Calculated properties

Compound  Case  Method  Remark  Result
amorphous SiO2 with 4.1 OH per nm²  reaction O-H* + CoCp2 → O-Co(C5H5)* + CpH (CoCp2 = bis(cyclopentadienyl)cobalt) at a full inhibitor layer of (dimethylamino)trimethylsilane (bound by SiMe3(NMe2) + H* → SiC3H9* + C2H7N; 2.8 per nm²), 1.45 nm² cell, gas at 10 Pa  transition-state theory on optB88-vdW//r2SCAN+rVV10  not checked against measurements; a higher saddle may lie on the way; a spectator ligand has slipped on or left its metal; from a constrained structure, not a true saddle; one patch of a glass that a learned potential made; the slab has a lower form; with estimated vibrations  log10 of the site-normalized net reaction rate in s⁻¹ at 150 °C, with competing channels neglected -27.0; log10 of the site-normalized net reaction rate in s⁻¹ at 250 °C, with competing channels neglected -21.9; log10 of the site-normalized net reaction rate in s⁻¹ at 350 °C, with competing channels neglected -18.4
β-Si3N4(0001) with 6.0 OH and 6.0 NH per nm², carrying the product of O-H* + MoOF4 → O-MoOF3* + HF  reaction MoOF3* + H2 → MoHF3(OH)*, 1.50 nm² periodic slab, gas held at 10 Pa  transition-state theory on optB88-vdW//r2SCAN+rVV10  not checked against measurements; the precursor's own reaction is doubtful; the product can fall back, so it assumes a further step that takes 1 s; the slab has a lower form; with estimated vibrations  log10 of the site-normalized net reaction rate in s⁻¹ at 150 °C, with competing channels neglected -26.1; log10 of the site-normalized net reaction rate in s⁻¹ at 250 °C, with competing channels neglected -23.3; log10 of the site-normalized net reaction rate in s⁻¹ at 350 °C, with competing channels neglected -21.5; log10 of the site-normalized net reaction rate in s⁻¹ at 450 °C, with competing channels neglected -20.2
W (110), bare  reaction Mo(NtBu)2(NMe2)2 → Mo(NtBu)(NMe2)2* + NtBu* (Mo(NtBu)2(NMe2)2 = bis(tert-butylimido)bis(dimethylamido)molybdenum) at a full inhibitor layer of trimethoxy(propyl)silane (bound by Si(nPr)(OMe)3 → SiC5H13O2* + CH2O* + ½ H2; 2.0 per nm²), less one molecule per cell,, 1.48 nm² periodic slab, gas held at 10 Pa  transition-state theory on rev-vdW-DF2//r2SCAN+rVV10  not checked against measurements; a higher saddle may lie on the way; the product can fall back, so it assumes a further step that takes 1 s; the reference layer relaxed to a lower form; with estimated vibrations  log10 of the site-normalized net reaction rate in s⁻¹ at 150 °C, with competing channels neglected -10.3; log10 of the site-normalized net reaction rate in s⁻¹ at 250 °C, with competing channels neglected -10.5; log10 of the site-normalized net reaction rate in s⁻¹ at 350 °C, with competing channels neglected -11.9